Computed values

Cl-loss channel forming VCl2(NCO)⁻ in DEA to gaseous VCl3(NCO) | r2SCAN-D4//ωB97X-D3(BJ) (remark: not checked against measurements) | minimum energy thermochemically required for the reaction at 0 K 0.85 eV
gas-phase DEA reaction Sc(SiH3)Cl2 + e⁻ → Sc(SiH3)Cl + Cl⁻ | PBE0-D3(BJ)//ωB97X-D3(BJ) (remark: not checked against measurements) | minimum energy thermochemically required for the reaction at 0 K 1.68 eV
dissociative electron ionisation of an isolated SiH2Br molecule giving neutral SiH2, Br⁺ and 2 outgoing electrons | CCSD(T)//ωB97X-D3(BJ) (remark: not checked against measurements) | minimum energy thermochemically required for the reaction at 0 K 14.61 eV
gas-phase dissociative electron attachment e⁻ + Sn(NEtMe)3 → Sn(NEtMe)2 + NEtMe⁻ | ωB97M-V//ωB97X-D3(BJ) (remark: not checked against measurements) | minimum energy thermochemically required for the reaction at 0 K 0.18 eV
SCl⁺ + F + 2e⁻ channel in electron ionization of gaseous SFCl | B2GP-PLYP-D3(BJ)//ωB97X-D3(BJ) (remark: not checked against measurements) | minimum energy thermochemically required for the reaction at 0 K 12.92 eV
NCC⁺ + N + 2e⁻ channel in electron ionization of gaseous C2N2, parent molecule: cyanogen | B2GP-PLYP-D3(BJ)//ωB97X-D3(BJ) (remark: this method's mean absolute error is over its lab check's limit) | minimum energy thermochemically required for the reaction at 0 K 19.53 eV
the gas-phase ion-pair formation e⁻ + nBu → C2H5⁻ + C2H4⁺ + e⁻, parent molecule: butyl radical | CCSD(T)//ωB97X-D3(BJ) (remark: not checked against measurements) | minimum energy thermochemically required for the reaction at 0 K 11.60 eV
gas-phase dissociative ionization e⁻ + SiMe3(CH2tBu) → SiMe2(CH2tBu) + CH3⁺ + 2 e⁻ | ωB97M-V//ωB97X-D3(BJ) (remark: not checked against measurements) | minimum energy thermochemically required for the reaction at 0 K 13.71 eV
Cl-loss channel forming AlCl(OH)⁻ in DEA to gaseous AlCl2(OH) | ωB97M-V//ωB97X-D3(BJ) (remark: not checked against measurements) | minimum energy thermochemically required for the reaction at 0 K 3.04 eV
Br-loss channel forming PtBr(CO)⁻ in DEA to gaseous PtBr2(CO) | ωB97M-V//ωB97X-D3(BJ) (remark: not checked against measurements) | minimum energy thermochemically required for the reaction at 0 K -1.43 eV
gas-phase dissociative ionization e⁻ + Rh(Me-amd)(cod) → Rh(Me-amd)⁺ + cod + 2 e⁻, Me-amd: N,N'-dimethylacetamidinato, cod: 1,5-cyclooctadiene | r2SCAN-D4//ωB97X-D3(BJ) (remark: not checked against measurements) | minimum energy thermochemically required for the reaction at 0 K 10.19 eV
dissociative electron attachment to gas-phase TiF3(NH2) forming NH2⁻ and TiF3 | ωB97M-V//ωB97X-D3(BJ) (remark: not checked against measurements) | minimum energy thermochemically required for the reaction at 0 K 2.75 eV
the gas-phase dissociative ionization e⁻ + Si(SiH3)Cl2 → SiCl2⁺ + SiH3 + 2 e⁻ | B2GP-PLYP-D3(BJ)//ωB97X-D3(BJ) (remark: not checked against measurements) | minimum energy thermochemically required for the reaction at 0 K 11.08 eV
gas-phase dissociative ionization e⁻ + Ta(NtBu)F2 → TaF2 + NtBu⁺ (rearranged) + 2 e⁻ | r2SCAN-D4//ωB97X-D3(BJ) (remark: not checked against measurements; a ground state's spin is unsure) | minimum energy thermochemically required for the reaction at 0 K 11.78 eV
gas-phase DEA reaction SiF2ClBr + e⁻ → SiF2Cl + Br⁻ | B2GP-PLYP-D3(BJ)//ωB97X-D3(BJ) (remark: not checked against measurements) | minimum energy thermochemically required for the reaction at 0 K 0.85 eV
gas-phase dissociative electron attachment e⁻ + SnHMe2 → SnHMe + CH3⁻ | PBE0-D3(BJ)//ωB97X-D3(BJ) (remark: not checked against measurements) | minimum energy thermochemically required for the reaction at 0 K 1.82 eV